[HLE17] tetragonal Rh3Pt (I4/mmm, no. 139): density of states within about 0.4 eV of the Fermi level = 1.691 states/eV per atom
[vdW-DF2] tetragonal CdNiSn2N4 (I-4, no. 82), 1 + 1 superlattice: density of states within about 0.4 eV of the Fermi level = 0.324 states/eV per atom, spin polarisation near the Fermi level = -88.70 %, largest spin moment on one atom = 1.389 μB